wurtzite AlN co-doped with Be (25% of cation sites) and Ge (25% of cation sites), cell and ions relaxed to zero stress, single Al24Be12Ge12N48 SQS cell / HSE (remark: the same calculation in r2SCAN+rVV10 missed its lab check) / ε∞ perpendicular to c 4.51 / εzz^∞ (z ∥ c) 4.66